Simulation summary

Calculations on the 180° domain wall on (21-30) in wurtzite ZnS (an IDB* with a kink every 2½ cells, whose step moves those kinks) with r2SCAN+rVV10 yield a mean bond distance around Zn atoms in the domain interior of 2.326 Å, a ⟨d(Zn)⟩ at the DW of 2.324 Å and a mean Zn bond length at the transition state for domain-wall motion of 2.319 Å.